Calculated properties

- monoclinic HfO₂, hafnium-site molybdenum, net spin moment: 1 μB for charge +1, 2 μB for charge 0: HSE06 offset ΔQ of the potential energy curve minima for charge states +1 and 0 1.86 amu^½ Å, maximum ionic displacement between the +1 and 0 charge states 0.11 Å